Calculated properties

Task: estimate the DFT (LDA) result for the (0 0 1) surface of Ta3N5 (tantalum(V) nitride) (Cmcm) (20.7 Å thick) (remark: doubtful: it includes the strain energy of another functional's geometry).
Answer: γ_surf 2.12 J/m2

Q: What does DFT-PBEsol give for the (10-11) surface of tellurium-I (11.6 Å thick)?
A: The work function is 5.20 eV.
In experiments on Te (P3121), the work function is 4.7 eV (contact potential).

Task: estimate the DFT-PBE result for the point defect Cu_i^{0} in ordered Si0.5Ge0.5 (P-3m1) (cell size N_atoms = 36).
Answer: greatest distance moved by any host atom 0.073 angstrom

Q: What does PET-OMat-S (machine-learned potential) give for NbWAl6 (P4/mmm)?
A: The V/N is 15.6 Å³ per atom.

Q: What does SevenNet-l3i5 (machine-learned potential) give for the point defect Pb_Bi in BiTaN2S (P-6m2) (sublattice concentration 1/6)?
A: The ΔE_sub is 0.11 eV.

Task: estimate the DFT-HSE06 result for cubic silver phosphate.
Answer: calculated electronic band gap 1.78 eV

Task: estimate the DFT-PBE result for In2ScGa2AlN6 (Cm).
Answer: formation energy -0.57 eV atom⁻¹

Task: estimate the PBE+D3 result for the (0 1 0) surface of Cu3Al (P21/m) (6.7 Å thick).
Answer: work function 4.23 eV

Q: What does DFT-PBEsol give for LaMg4Si3 (P4/mmm)?
A: The a is 4.418 angstrom and the unit-cell parameter c is 8.608 angstrom.

Q: What does optB88-vdW give for the point defect Zn_In (site 4 of 4) in ordered InSe0.75S0.25 (P3m1) (sublattice concentration 1/16) (remark: doubtful)?
A: The total spin magnetic moment of the cell is 0.000 μ_B and the largest on-site spin moment is 0.000 μ_B.

Q: What does DFT-PBEsol give for SnPb5O8 (P42212)?
A: The ρ is 8.442 g/cm^3, the mean nearest-neighbour distance is 2.137 angstrom, the a is 8.790 angstrom, the unit-cell parameter c is 6.531 angstrom, the mean bond length at the Pb site for 3-fold coordination is 2.237 angstrom and the mean bond length at the Sn site for 3-fold coordination is 2.083 angstrom.

Q: What does DFT-r2SCAN give for a neutral Sc interstitial in ScAgGe (P31m) (27-atom cell) (remark: doubtful: a label or description may not fit the structure that was computed)?
A: The N(E) within ~0.4 eV of EF is 0.411 states/eV per atom.

Q: What does DFT-PBEsol give for the (001) surface of HfTa2C3 (I4/mmm) (20.2 Å film)?
A: The N(E) within ~0.2 eV of EF is 0.328 states/eV per atom.

Task: estimate the DFT-r2SCAN result for the (110) surface of TaVC2 (P4/mmm) (8.6 Å film) (remark: doubtful: it includes the strain energy of another functional's geometry).
Answer: γ_surf 1.40 J/m2

Q: What does DFT-r2SCAN give for the point defect N_O (site 2 of 2) in Mg2SiO4 (magnesium orthosilicate) (P-3m1) (N doping level: 12.5%)?
A: The total spin magnetic moment of the cell is 1 μ_B and the largest on-site spin moment is 0.543 μ_B.

Task: estimate the PBE+D3(BJ) result for MgSiN2 (magnesium silicon nitride) (R3m).
Answer: V/N 10.8 Å³ per atom